* θ-Al2Cu [I4/mcm]: DFT-HSE06 electronic density of states near the Fermi level (within about 0.4 eV) 0.285 states/eV per atom
* Ti3ZnN2 [P6_3/mmc], neutral vacancy on the N sublattice (V_N), 48-atom cell: DFT-HSE06 electronic density of states near the Fermi level (within about 0.4 eV) 0.403 states/eV per atom
* Mn3Si [Fm-3m], Cu substituting for Mn (next to 8 Mn), 1 in 24: DFT-PBEsol electronic density of states near the Fermi level (within about 0.4 eV) 1.098 states/eV per atom, spin polarization near EF 28.63 %, total spin magnetic moment of the cell 17.82 Bohr magnetons, max. atomic spin moment ms 1.985 Bohr magnetons
* Pd3Pb2Se2 [R-3m], substitutional Sn impurity at the Pb site (Sn_Pb) (6-fold site), 1 in 8: DFT-HSE06 electronic density of states near the Fermi level (within about 0.4 eV) 0.274 states/eV per atom